Computed values

amorphous HfO₂ surface bearing 6.7 OH groups per nm², reaction O-H* + MoO2Cl2 → O-MoO2Cl* + HCl at a full inhibitor layer of 3-hexyne (bound by hexyne + H* → C6H11*; 2.5 per nm²), less one molecule per cell,, 1.19 nm² cell, gas at 10 Pa; transition-state theory on HSE06-D3(BJ)//r2SCAN+rVV10 (remark: not checked against measurements; from a constrained structure, not a true saddle; one patch of a glass that a learned potential made; with estimated vibrations); log10 of the reverse rate constant in s⁻¹ at 400 °C: 11.4; log10 of the fraction of impinging molecules that react at 400 °C: 0.0
bare (100) face of TiN, reaction MoO2Cl2 → MoO2Cl* + Cl* at a full inhibitor layer of 2,2,6,6-tetramethyl-3,5-heptanedione (enol) (bound by Hthd → C11H19O2* + ½ H2; 1.7 per nm²), 1.78 nm² cell, gas at 10 Pa; transition-state theory on optB88-vdW//r2SCAN+rVV10 (remark: not checked against measurements; from a constrained structure, not a true saddle; its electronic state is in doubt; the adsorbed precursor is ionized, so this holds only at about one per cell; the rate leaves out the wait in a deeper state, so may be far too fast; the top may be a constrained point on the way into the layer; with estimated vibrations); Arrhenius parameter Ea for the rate constant from the adsorbed state at 400 °C: 0.26 eV; log10[k(400 °C)/s⁻¹] for the adsorbed precursor state reacting: 10.2